Computed values

transition-state theory on r2SCAN+rVV10 gives the reaction RuO4 → RuO3* + O* at a full inhibitor layer of ethanethiol (bound by EtSH → C2H5S* + ½ H2; 6.3 per nm²) on clean Ru(0001) (1.57 nm² slab cell, gas phase at 10 Pa) (remark: not checked against measurements; each molecule is taken to wait as the bound ion; from a constrained structure, not a true saddle; the adsorbed precursor is ionized, so this holds only at about one per cell; the inhibitors move aside, over an unknown barrier; the rate leaves out the wait in a deeper state, so may be far too fast; the top may be a constrained point on the way into the layer; with estimated vibrations) a log10 of the prefactor of the reaction from the adsorbed state in s⁻¹ (250 °C) of 11.2 and a log10 of the rate constant of the reaction from the adsorbed state in s⁻¹ (250 °C) of 1.8. transition-state theory on r2SCAN+rVV10 gives the reaction O-H* + HfCpCl3 → O-HfCl3* + CpH (HfCpCl3 = trichloro(cyclopentadienyl)hafnium) at a full inhibitor layer of acetylacetone (enol) (bound by Hacac + OH* → C5H7O2* + H2O; 3.3 per nm²) on amorphous HfO₂ film surface with an areal OH density of 6.7/nm² (1.19 nm² slab cell, gas phase at 10 Pa) (remark: not checked against measurements; a surface atom is drawn up, over an unknown barrier; an unconfirmed saddle; one patch of a glass that a learned potential made; with estimated vibrations) a log10 of the prefactor of the reaction from the adsorbed state in s⁻¹ (250 °C) of 12.0 and a log10 of the rate constant of the reaction from the adsorbed state in s⁻¹ (250 °C) of -8.5. transition-state theory on r2SCAN+rVV10 predicts that the reaction Ru(tmm)(CO)3 → Ru(CO)3* + tmm* (Ru(tmm)(CO)3 = tricarbonyl(trimethylenemethane)ruthenium) at a full inhibitor layer of 1,2,4-triazole (bound by triazole → C2H2N3* + ½ H2; 5.4 per nm²) on bare Cu(111) (1.48 nm² cell, gas at 10 Pa) (remark: not checked against measurements; a lower path may exist; from a constrained structure, not a true saddle; the inhibitors move aside, over an unknown barrier; with estimated vibrations) has a log10 of the prefactor of the reaction from the adsorbed state in s⁻¹ (250 °C) of 13.3 and a log10 of the rate constant of the reaction from the adsorbed state in s⁻¹ (250 °C) of -8.6. transition-state theory on r2SCAN+rVV10 predicts that the reaction [C6H5N]H* + Si2Cl6 → [C6H5N]Si(SiCl3)Cl2* + HCl at a full inhibitor layer of aniline (bound by aniline → C6H6N* + ½ H2; 4.5 per nm²), less one molecule per cell, on clean TiN(100) (1.78 nm² slab cell, gas phase at 10 Pa) (remark: not checked against measurements; from a constrained structure, not a true saddle; with estimated vibrations) has a log10 of the prefactor of the reaction from the adsorbed state in s⁻¹ (400 °C) of 11.8 and a log10 of the rate constant of the reaction from the adsorbed state in s⁻¹ (400 °C) of 1.4. transition-state theory on r2SCAN+rVV10 predicts that the reaction [C6H5N]H* + HfCp(NMe2)3 → [C6H5N]Hf(C5H5)(NMe2)2* + HNMe2 (HfCp(NMe2)3 = (cyclopentadienyl)tris(dimethylamido)hafnium) at a full inhibitor layer of aniline (bound by aniline → C6H6N* + ½ H2; 2.7 per nm²) on clean W(110) (1.48 nm² slab cell, gas phase at 10 Pa) (remark: not checked against measurements; with estimated vibrations) has a log10 of the prefactor of the reaction from the adsorbed state in s⁻¹ (250 °C) of 8.2 and a log10 of the rate constant of the reaction from the adsorbed state in s⁻¹ (250 °C) of -6.5. transition-state theory on r2SCAN+rVV10 gives the reaction [C8H17O3P]H* + HfCp(NMe2)3 → [C8H17O3P]Hf(C5H5)(NMe2)2* + HNMe2 (HfCp(NMe2)3 = (cyclopentadienyl)tris(dimethylamido)hafnium) at a full inhibitor layer of octylphosphonic acid (bound by OctPO3H2 + OH* → PC8H18O3* + H2O; 4.1 per nm²), less one molecule per cell, on amorphous SiO2 with 4.1 OH per nm² (1.45 nm² cell, gas at 10 Pa) (remark: not checked against measurements; from a constrained structure, not a true saddle; one patch of a glass that a learned potential made; the reference layer relaxed to a lower form; the slab has a lower form; the top is only an upper limit; the top may be a constrained point on the way into the layer; with estimated vibrations) a log10 of the prefactor of the reaction from the adsorbed state in s⁻¹ (250 °C) of 10.6.